## the aqueous cleavage of the Ga-O bond of Ga(OH)2(H2O)-OZn(OH)(H2O)2 (a cluster model of an oxide of In, Ga, Zn or Sn, such as IGZO or ITO) by acid hydrolysis with H3O⁺, 3 further explicit waters, etchant at 1 mol/L, hydrolysis
r²SCAN-D4/SMD//B3LYP-D4 results
remark: this method missed its lab check; includes the metal's uptake of water; the metal may hold too few waters; forms with a further bridge, which can be much lower, were left out
ΔG of the reactant complex vs. separated reactants (25 °C): -59.2 kJ mol⁻¹
TS ΔG relative to infinitely separated reactants, Ga-O bond formation, Ga-O bond cleavage and H transfer, 25 °C: 4.3 kJ mol⁻¹
Gibbs free energy of the product complex relative to the separated reactants at 25 °C: -47.5 kJ mol⁻¹

## (101) face of alpha-cristobalite SiO$_{2}$ carrying 4.9 hydroxyls per square nanometre as single silanols, C atom (in C8H24GeO2SbSi2; bonded to 3 H and Si; one of 6 alike) of the adsorbed product of the step O-Ge(OMe)3* + Sb(SiMe3)3 → O-Ge(OMe)2(Sb(SiMe3)2)* + SiMe3(OMe) (earlier: Ge(OMe)4 binds at O-H and loses OMe as MeOH), coverage 0.61 × 10¹⁴ cm⁻²
r²SCAN+rVV10 results
remark: the product may have lower forms
shortest C-H bond distance: 1.09 Å
C-H bond length (max): 1.10 Å
r(C-Si): 1.86 Å
z coordinate relative to the highest non-hydrogen atom of the slab without adsorbate: 2.4 Å

## monoclinic HfO$_{2}$($\bar{1}$11) hydroxylated to 2.3 bridged and 2.3 terminal OH groups/nm², surface Hf atom (bonded to 6 O, and to I of the adsorbate; 1.6 Å below the adsorbate-free surface's top heavy atom; one of 3 alike) beside intact adsorbed TiI4, coverage 0.76 × 10¹⁴ cm⁻²
r²SCAN ΔSCF on r²SCAN+rVV10 geometries results
remark: its lab check passed, but had no case like this; its calibration, in a metal, may not carry over; a bond of the surface opens; less sure for a transition metal in a compound
binding energy E$_{b}$ of the hafnium 4f7/2 level with respect to the vacuum level of the surface without adsorbates (calibrated to one measured line): 21.48 eV

## the gas-phase dissociation CoCp(PF3)⁻ → CoCp⁻ + PF3
ωB97M-V//ωB97X-D3(BJ) results
remark: not checked against measurements; a structure keeps a stray imaginary mode
dissociation energy at 0 K: 2.14 eV

## ($\bar{1}$11) surface of HfF$_{4}$, reaction Hf(OCH3)2* + F* + Si(CH3)3(OCH3)(g) → Hf(OCH3)3* + SiF(CH3)3(g) at a top Hf atom (originally bonded to 6 F), A = 1.78 nm² per surface cell
HSE06-D3(BJ)//r²SCAN+rVV10 results
remark: not checked against measurements; a state may be metastable
reaction energy ΔE for taking up the ligand: -0.28 eV

## dissociation of adsorbed SiH$_{4}$ into adsorbed SiH$_{3}$ and H on Mo(110) with 2.3 preadsorbed Cp ligands per nm², lateral cell area: 1.75 nm²
rev-vdW-DF2 results
remark: not checked against measurements; an adsorbed state may be short-lived; it may split as it lands
ΔE$_{rxn}$ (species adsorbed separately): -0.44 eV

## Si(110):H with one H per top Si, etch step (*Si)(*SiH)SiCl2 + Cl(g) → (*SiH)SiCl3 + *Si• (Cl• breaking the Si-Si back bond; once the site has reacted with 1 HCl), A = 1.25 nm² per surface cell
RPBE//r²SCAN+rVV10 results
remark: not checked against measurements; other bonds change too; without the halogen atom's spin-orbit coupling
reaction energy with the separated reactants as the zero of energy: -3.14 eV

## reaction Ir(acac)(CO)2* + O* → Ir(acac)(CO)* + CO2* on Ir(100), acac: acetylacetonate
RPBE//rev-vdW-DF2 results
remark: only an estimate, as no saddle converged
activation energy relative to the separately adsorbed reactants: 1.23 eV

## aluminium nitride (AlN), lithium–lithium defect pair (Li$_{\mathrm{Al}}$–Li$_{\mathrm{Al}}$), most stable configuration of each charge state
r2SCAN results
remark: the pair may not be bound; not checked against measurements
minimum principal component of the elastic dipole tensor, charge state -2, Fermi level at the valence band maximum (positive for expansion): -5.8 eV
middle of the three eigenvalues of the elastic dipole P, charge state q = -2, Fermi level pinned at the VBM, P > 0 for expansion: 16.8 eV
maximum eigenvalue of the elastic dipole tensor P$_{ij}$ for q = -2 and E$_{F}$ = E$_{VBM}$ (positive = expansive): 20.2 eV

## bilayer of GaSe-type Ga2SSe (S-Ga-Ga-Se from the bottom) on GaSe in AbbA BaaB stacking, bottom-up stacking notation, uppercase anions, strained into a commensurate 1×1 cell
HSE06 on r²SCAN+rVV10 geometries results
remark: not checked against measurements
E$_{VBM}$ relative to the top-surface vacuum level, at k = Γ + 0.14(K − Γ): -5.961 eV
layer 1 character of the valence-band maximum (bottom layer = 1): 63 %
layer 2 character of the valence-band maximum (bottom layer = 1): 37 %
energy of the conduction band bottom at the zone centre with the top-side vacuum level set to zero: -3.456 eV
projected weight of the lowest-energy conduction band state on layer 1 from the bottom: 10 %
projected weight of the lowest-energy conduction band state on layer 2 from the bottom: 90 %

## 4H-carborundum, potassium replacing silicon, 4H polytype, quasi-cubic Si site, q = +1, spin moment 2 μ$_{B}$, defect density 1e20 cm⁻³, without phonon-carrier scattering, isotropic average
HSE06 (partly with r²SCAN force constants) + T-matrix and Boltzmann transport results
remark: the same calculation in r2SCAN missed its lab check on dopants that give free carriers; the defect's scattering is probably a little low; leaves out scattering by the defect's spin or reorientation; from a small supercell, whose images affect the defect strongly
drop in κ$_{lat}$ at room temperature: 64 %
additional thermal resistivity at room temperature: 3.8 m K/kW

## an interstitial O2 molecule in amorphous Ga-Zn oxide (Ga:Zn = 2:1), at a site beside a void where it rests at charge 0 as a triplet O2 molecule, with O bonded to no metal, and O bonded to no metal, Fermi level at the conduction band minimum, against O2 gas
HSE06 (relaxed in HSE06) results
remark: a learned potential made the glass; not checked against measurements, and a related check on crystals missed; without dispersion; one site in one model
E$_{f}$ (q = 0): 0.49 eV
E$_{f}$ (q = -1): 0.06 eV

## adsorbate-free Ta(110) surface, ordered monolayer of the phosphonic acid C6H6F9O3P (R-PO(OH)2 → RPO3H* + ½ H2, R = 1H,1H,2H,2H-perfluorohexyl), coverage 3.72 molecules nm⁻², 2 per surface cell
rev-vdW-DF2 results
remark: this kind of calculation missed its lab check
coating thickness t (highest atom of the surface before coating to highest atom of the monolayer, H ignored): 11.2 Å

## I adatom on Ru(0001) precovered with 5.9 Cl atoms per nm², lateral cell area: 1.02 nm²
r²SCAN+rVV10//rev-vdW-DF2 results
remark: the same calculation in rev-vdW-DF2 missed its lab check on clean surfaces
adsorption energy, with more negative values meaning stronger binding: -3.15 eV
ΔΔE_ads vs. clean surface (positive = weaker binding): 0.76 eV

## germanium (Ge), sulfur–vacancy defect pair (S$_{\mathrm{Ge}}$–V$_{\mathrm{Ge}}$), at the measured lattice, charge +1, spin 1/2, about Cs symmetry, nucleus: S with 3 Ge at 2.41 Å, part of the defect, 3.95 Å from the atom with the most spin
DD-PBE0 on HSE06 geometries results
remark: probably depends on the cell's size; sensitive to the k-mesh
C$_{Q}$(³³S): 21.3 MHz
site spin magnetisation (Voronoi-cell integration): 0.005 electrons

## hydroxylated α-Al2O3(0001), with 15.3 bridging OH per nm², band of the C-C stretch of CH bonded to two C (mixed with the Si-C stretch of C bonded to two C and Si; bend of CH bonded to two C; the 3rd highest in wavenumber of 3 such; one mode per cell) at the reacting site after the step O-H* + SiPh(OMe)3 → O-SiPh(OMe)2* + MeOH, 1.4 nm² cell
PBEsol results
remark: such values missed their lab check in r2SCAN+rVV10; the product may have lower forms
vibrational frequency in the harmonic approximation: 1110 cm⁻¹

## Sb diffusion along the coincidence-site-lattice interface between Ru(0001) and Ti-terminated TiN(111), lattices matched 16:13 by surface cells, in-plane rotation 13.9°, TiN lattice strained to fit by 0.3% and 0.3%
RPBE results
remark: the same calculation in r2SCAN missed its lab check; an idealized interface
energy penalty for substitutional occupancy by Sb relative to its most stable state there: 0.00 eV
energy of the Sb–vacancy complex on Ru sites above the most stable Sb configuration there: 1.22 eV

## beta-gallium sesquioxide, hafnium–nitrogen defect pair (Hf$_{\mathrm{Ga}}$–N$_{\mathrm{O}}$), most stable configuration of each charge state
HSE06 results
remark: the pair may not be bound; not checked against measurements
trace of the relaxation volume tensor for q = +2, E$_{F}$ at the VBM: 11.0 Å3
relaxation volume in charge state +2 with the Fermi level at the conduction band minimum: 25.8 Å3
rate of change of the formation energy with equibiaxial tensile strain in (001), charge +2, Fermi level at the top of the valence band: -339 meV/%
strain sensitivity of the charged-state formation energy at the VBM, q = +2, uniaxial tensile stress along [100], signed per unit tensile strain: -132 meV/%

## zinc monoselenide (ZnSe), lithium–lithium defect pair (Li$_{\mathrm{Zn}}$–Li$_{\mathrm{Zn}}$), charge 0, Cs symmetry, local vibrational mode: the 3rd highest of 4
r2SCAN results
vibrational frequency in the harmonic approximation: 425 cm⁻¹
harmonic frequency calculated in the 64-atom host supercell with one k-point: 426 cm⁻¹
harmonic vibrational wavenumber for ⁶Li replacing ⁷Li on both of the defect's Li atoms: 457 cm⁻¹

## the gas-phase protolysis MoO2Cl2 + CH3CH2OH → MoO2(CH3CH2O)Cl + HCl
CCSD(T)//ωB97X-D3(BJ) results
remark: the same calculation in ωB97M-V missed its lab check on transition metals' reaction enthalpies
enthalpy of reaction at 298 K: 0.2 kJ mol⁻¹

## C-type yttrium sesquioxide, germanium–hydrogen defect pair (Ge$_{\mathrm{Y}}$–H$_{\mathrm{i}}$), charge -1, spin 1/2, on the Y site with 6 O at a mean 2.28 Å, about C1 symmetry, nucleus: O with 1 Ge at 1.93 Å and 3 Y at 2.24 to 2.41 Å, 1.93 Å from the atom with the most spin
HSE06 results
remark: this charge is never the stable one
¹⁷O principal hyperfine coupling constant (smallest in magnitude): 4.27 MHz
principal component of A(¹⁷O) with the second-largest magnitude: 4.97 MHz
¹⁷O A-tensor eigenvalue of largest magnitude: -19.1 MHz
core contribution to the ¹⁷O Fermi contact term: 5.88 MHz

## amorphous mixed oxide of indium, gallium and zinc in the atomic proportions 1:2:1, Zn atom (bonded to 4 O; 3.85 Å from the defect) at an O vacancy holding two H (charge +2; as one H on metal and a hydroxyl; the missing O was bonded to 2 In, 1 Ga and 1 Zn; nearest metals Zn at 2.0 Å, In at 2.2 Å, In at 2.3 Å, Ga at 2.5 Å and In at 3.4 Å)
r2SCAN results
remark: not checked against measurements; a learned potential made the glass; without the cell's charged background, about 0.2 eV higher per unit of positive charge; with the core hole its sign may differ
Zn 1s binding energy shift in the initial-state approximation, relative to the Zn mean in the pristine film: 0.43 eV
initial-state contribution to the Zn 1s binding energy shift, referenced to the same atom with no defect present: 0.01 eV

## titanium(III) nitride (TiN) (#225), ordered substitutional alloy with F occupying 1/8 of the N sites, neutral Ti8N7F cell of symmetry Fm-3m, in tension along [100], other stresses relaxed
PBEsol results
tensile stress (true) at 1% extension: 4.69 GPa
tensile stress (true) at 2.5% extension: 10.7 GPa
tensile stress (true) at 5% extension: 18.5 GPa
tensile stress (true) at 7.5% extension: 23.9 GPa
tensile stress (true) at 10% extension: 26.8 GPa
tensile stress (true) at 12.5% extension: 27.4 GPa

## the gas-phase protolysis Ni(CH2CHCH2)Cp + CH3C(O)OH → Ni(CH2CHCH2)(CH3C(O)O) + CpH
PW6B95-D3(BJ)//ωB97X-D3(BJ) results
remark: the same calculation in ωB97M-V missed its lab check on transition metals' reaction enthalpies
enthalpy of reaction at 298 K: 27.9 kJ mol⁻¹

## monoclinic zirconium(IV) oxide, fluorine–gallium defect pair (F$_{\mathrm{O}}$–Ga$_{\mathrm{Zr}}$), charge +1, spin 1/2, on the O site with 3 Zr at a mean 2.09 Å, about C1 symmetry, nucleus: Ga with 5 O at 1.90 to 2.12 Å, part of the defect, 2.12 Å from the atom with the most spin
PBEsol on HSE06 geometries results
remark: a lower, rearranged state exists
site spin magnetisation (Voronoi-cell integration): -0.007 electrons

## Langmuir–Hinshelwood step MoI$_{4}$* + H* → MoI$_{3}$* + HI* on H-precovered (14.8 H per nm²), Si-terminated Mo$_{3}$Si(110), lateral cell area: 1.35 nm²
rev-vdW-DF2 results
remark: this method missed its lab check on clean surfaces' barriers; the barrier may be far too high, as the path may not begin at the reactant's lowest pose; the layer rearranges into a higher form than its reference, and a lower one may exist; only an estimate, as no saddle converged
transition-state energy relative to that on the clean surface, both referenced to the gas phase: 1.67 eV

## Rh(MeCp)(chd) adsorbed on Rh(211) precovered with 7.9 NH per nm², 1.78 nm² cell, chd: 1,3-cyclohexadiene
optB88-vdW//rev-vdW-DF2 results
remark: a rough estimate, and no saddle
ΔE$_{pen}$ of the molecule through the layer, relative to the free gas-phase molecule: -0.12 eV

## wurtzite Al0.67Sc0.33N with Zn on 2.08% of the cation sites and Si on 2.08% of the cation sites, stress-free, one quasi-random Al30Sc16SiZnN48 cell
HSE06 on r²SCAN+rVV10 geometries results
remark: this method missed its lab check
calculated electronic band gap (counting any defect levels): 4.42 eV

## elemental iron (Fe) (#229), fully relaxed (110)[001] shear deformation
PBEsol results
remark: past the first instability in PBEsol
change in volume when sheared to 24.5% strain: 4.3 %
change in volume when sheared to 28% strain: 5.1 %
change in volume when sheared to 31.5% strain: 6.0 %
change in volume when sheared to 35% strain: 6.8 %

## the aqueous reaction H2O2 + Si(OH)3(Si(GeH3)(SiH3)2) → H2O + Si(OH)3(OSi(GeH3)(SiH3)2), undissociated molecules at 1 mol/L in pure water, no explicit solvent
DLPNO-CCSD(T)/CBS//B3LYP-D4 plus ωB97M-V/SMD solvation results
remark: checked against only a few measurements
Δ$_{r}$G(25 °C): -522.6 kJ mol⁻¹

## homogeneous gas reaction in which W(CO)$_{5}$ oxidatively adds GeH$_{4}$ to afford WH(GeH$_{3}$)(CO)$_{5}$
r²SCAN-D4//ωB97X-D3(BJ) results
remark: the same calculation in ωB97M-V missed its lab check on transition metals' reaction enthalpies; a species has a lower, rearranged form
enthalpy of reaction at 298 K: -51.8 kJ mol⁻¹

## gas-phase reaction Nb(OH)3F2 + H2O → Nb(OH)4F + HF
collision-limit rate theory on r²SCAN-D4//ωB97X-D3(BJ) results
remark: the same calculation in ωB97M-V missed its lab check on rates; no saddle was found, and the real rate may be far lower
common logarithm of an upper bound on the second-order rate coefficient in cm³ molecule⁻¹ s⁻¹ at 100 °C in the infinite-pressure limit: -15.8
common logarithm of an upper bound on the second-order rate coefficient in cm³ molecule⁻¹ s⁻¹ at 200 °C in the infinite-pressure limit: -14.5
common logarithm of an upper bound on the second-order rate coefficient in cm³ molecule⁻¹ s⁻¹ at 300 °C in the infinite-pressure limit: -13.7
common logarithm of an upper bound on the second-order rate coefficient in cm³ molecule⁻¹ s⁻¹ at 400 °C in the infinite-pressure limit: -13.0